[B3LYP-D4/C-PCM] the fourth transition state in the aqueous cleavage of the Si-O bond of SiF3-OGe(OH)3 (a cluster model of SiGe's oxide) by OH⁻, 3 further explicit waters, etchant at 1 mol/L, associative path; at this point: Si-O breaks (remark: the vibrations don't confirm a saddle): Si-O distance (bond to the leaving group) = 2.135 Å, magnitude of the imaginary frequency = 1 cm-1
[transition-state theory on HSE06-D3(BJ)//r²SCAN+rVV10 with a CCSD(T) cluster correction] otherwise H-covered Si(110), reaction Si2H6(g) → SiH3* + SiH3* (dissociative adsorption) at two bonded surface atoms (bare Ge and bare Ge), 1.25 nm² cell (remark: r2SCAN+rVV10 missed its lab check on barriers): log10 of the rate of crossing the barrier in s⁻¹ (from the gas at 1 Torr, per free site, 400 °C) = -2.1, log10 of the rate of crossing the barrier in s⁻¹ (from the gas at 1 Torr, per free site, 600 °C) = -1.3, log10 of the rate of crossing the barrier in s⁻¹ (from the gas at 1 Torr, per free site, 800 °C) = -0.7, log10 of the rate of crossing the barrier in s⁻¹ (from the gas at 1 Torr, per free site, 1000 °C) = -0.2, log10 of the rate constant of crossing the barrier in s⁻¹ (from the adsorbed state, 400 °C) = 5.2, log10 of the rate constant of crossing the barrier in s⁻¹ (from the adsorbed state, 600 °C) = 6.7
[transition-state theory on rev-vdW-DF2//r²SCAN+rVV10] adsorbate-free m-HfO₂(001), etch step CH3F(g) → CH3 (on 1 O) + F (on 2 Hf) (CH3F breaking its C-F bond), cell area 1.06 nm² (remark: not checked against measurements; the surface is metastable, as it has a lower form): log10 of the rate of crossing the barrier in s⁻¹ (from the gas at 1 Torr, per free site, 250 °C) = -2.5, log10 of the rate of crossing the barrier in s⁻¹ (from the gas at 1 Torr, per free site, 600 °C) = -0.6, log10 of the rate constant of crossing the barrier in s⁻¹ (from the adsorbed state, 25 °C) = -6.0, log10 of the rate constant of crossing the barrier in s⁻¹ (from the adsorbed state, 250 °C) = 1.9, log10 of the rate constant of crossing the barrier in s⁻¹ (from the adsorbed state, 600 °C) = 6.1
[LAK on r²SCAN geometries] non-crystalline In–Ga–Zn oxide with [In]:[Ga]:[Zn] = 4:2:3, O atom (bonded to 1 In, 2 Ga and 1 Zn; 2.91 Å from the defect) at interstitial H (charge +1; as a hydroxyl; nearest metals Ga at 2.4 Å, Zn at 2.5 Å, In at 2.5 Å, Zn at 2.7 Å and In at 2.7 Å) (remark: such values missed their lab check; a learned potential made the glass; the sign means little, as η is near 1): quadrupole coupling C_Q of ¹⁷O = 2.21 MHz